| compound | space group | case | method | remark | result | observed |
|---|---|---|---|---|---|---|
| Ga1 La2 Te1 | P4/mmm | - | DFT-PBEsol | - | average DOS within approximately ±0.2 eV of the Fermi level 0.762 states/eV per atom; mean carrier speed at the Fermi energy 3.526 10⁵ m/s; GH 18.16 GPa; E_VRH 49.23 GPa; ΔE (vs. Cmcm phase) 75.53 meV/atom; isotropic Poisson ratio (VRH) 0.356 | - |
| Ge3 Ru2 | R-3c | (10-10) in-plane biaxial strain of +1% | DFT-PBEsol | doubtful: the gap is so narrow that the bands may be crossed or inverted | computed VBM–CBM gap 0.08 eV | unstrained Ge3 Ru2 (tetragonal (high-temperature), P-4c2): band gap = 0.34 eV (high-temperature phase, from resistivity, resistivity vs temperature) |
| As1 Br2 Cl1 Sr3 | P4/mmm | - | DFT (LDA) | - | elastic modulus C33 94.97 GPa; elastic modulus C44 13.51 GPa; isotropic Poisson ratio (VRH) 0.258; polycrystalline longitudinal sound velocity 4.151 km/s; shear sound speed (polycrystalline) 2.372 km/s; elastic-constant Debye temperature TD 248.0 K | - |
| Al1 Ga2 In1 P4 | I-4 | - | SCAN | - | E_form -0.50 eV per atom | - |
| Mn1 O4 Pt1 | C2/m | - | PBE0 | - | largest local magnetic moment (spin contribution) 3.105 μ_B | - |
| Ba3 O4 Sn1 | Pmm2 | - | DFT-r2SCAN | - | density ρ 6.266 g cm⁻³; nearest-neighbor distance averaged over all atoms 2.433 angstrom; length of lattice vector a 4.109 angstrom; b 9.635 angstrom; cell parameter along the c axis 3.981 angstrom; average distance from the O site to the atoms in its nearest-neighbour shell 2.688 angstrom | - |
| Mn3CdGe2 | P6/mmm | - | DFT-PBEsol | - | average DOS within approximately ±0.2 eV of the Fermi level 0.678 states/eV per atom; spin polarization near EF -38.31 %; largest local magnetic moment (spin contribution) 2.341 μ_B; E_MCA (positive: easy axis, negative: easy plane) -0.021 meV/atom; volumetric magnetocrystalline anisotropy Kmc (positive for easy axis, negative for easy plane) -0.215 MJ/m³; atomic orbital magnetic moment (most magnetic element) 0.014 μ_B | - |
| Ba2 Mn1 O8 P2 | C2/m | - | PBEsol+SOC | - | largest local magnetic moment (spin contribution) 4.452 μ_B; magnitude of the largest atomic orbital magnetic moment 0.001 μ_B | - |